non-crystalline Si3N4 with 4.3 surface NH2 and 4.3 surface NH per square nanometer, reaction Ru(dmbd)(CO)3 → RuC9H10O3(NH2)* (in which the surface's Si-N bond parts, with what it took from the surface in brackets; Ru(dmbd)(CO)3 = tricarbonyl(2,3-dimethylbutadiene)ruthenium) at a full inhibitor layer of acetic acid (bound by AcOH + NH2* → C2H3O2* + NH3; 4.3 per nm²), A = 1.16 nm² per cell
functional: r2SCAN+rVV10
remark: one patch of a glass that a learned potential made; the slab has a lower form
Bader partial charge on the reacting Si atom in the transition-state structure: 3.18 e
Bader partial charge on the reacting N atom in the transition-state structure: -1.65 e
Bader partial charge on the reacting C atom in the transition-state structure: 1.01 e
Bader partial charge on the reacting O atom in the transition-state structure: -1.29 e

alpha-cristobalite SiO2 (101) surface, single silanol coverage 4.9 /nm², reaction O-SiMe2(NMe2)* + N2O → O-SiMe(NMe2)(OMe)* + N2 (oxidant's insertion; following O-H* + SiMe2(NMe2)2 → O-SiMe2(NMe2)* + HNMe2; the grafted Si is bonded to one O of the surface), A = 1.63 nm² per surface cell
functional: r2SCAN+rVV10
q_Bader of the reacting Si atom at the TS: 3.12 e
q_Bader of the reacting C atom at the TS: -0.53 e
q_Bader of the reacting N atom at the TS: 0.09 e
q_Bader of the reacting O atom at the TS: -0.62 e